Computed values

When LuInS2 (P63/mmc) is calculated with DFT (PBEsol), the calculated smallest direct gap is 1.738 eV.

When Zn2Hg2Se3Te (Pm) (on the lattice of Cd2Zn2Se3Te) is calculated with B1WC, the calculated smallest direct gap is 0.735 eV.

When thortveitite-type Y2Si2O7 (+1.5% biaxial strain in the (100) plane) is calculated with M05-2X, the calculated smallest direct gap is 9.543 eV.

When KLi6PO6 (R-3m) is calculated with DFT-LDA, the calculated smallest direct gap is 3.969 eV.

We ran HSE06 hybrid DFT on Ta2SrO6 (C2/m) (+2.4% shear strain between [100] and [010]) and found that its calculated smallest direct gap is 5.823 eV, its ΔE vs. the undeformed cell is 1.300 meV per atom and its shear stress component is 1.179 GPa. As measured, unstrained Ta2SrO6 (orthorhombic, Pnma) has a band gap of 4.4 eV.

When Ag2CdI4 (P-42m) is calculated with DD-PBE0, the calculated smallest direct gap is 3.324 eV.

When Cs3PS3 (R3m) (+1.5% uniaxial strain along [1-100], other dimensions held) is calculated with r2SCAN+D3(BJ), the calculated smallest direct gap is 2.866 eV.

We ran GLLB-SC on AuCa2Sb (Fm-3m) and found that its calculated smallest direct gap is 0.855 eV.